crystal  symmetry  case  method  remark  result
ZnAuYLa  P4mm  -  HSE06 hybrid DFT  doubtful: it includes the strain energy of another functional's geometry  formation energy -0.6 eV atom⁻¹
Al2Cu2SSe3  C2  Co_Cu defect, 25% Co-doped  HSE06 hybrid DFT  -  computed largest spacing between adjacent energy levels near the Fermi level 1.642 eV; computed energy gap between occupied and unoccupied states 1.642 eV; total spin magnetic moment of the cell 2 Bohr magnetons; largest local magnetic moment (spin contribution) 1.872 Bohr magnetons
TiZr2S6  P-3m1  neutral V_S defect (site 1 of 3), 36-atom simulation cell  r2SCAN+D3(BJ)  -  total spin magnetic moment of the cell 2 Bohr magnetons; largest local magnetic moment (spin contribution) 0.541 Bohr magnetons
GaNi2La  -  thin film exposing the (10-10) face, thickness ≈ 11 Å, indices referred to the ordered cell, Y substituted for the outermost La  GGA-PBEsol  -  computed bandgap energy 0.0 eV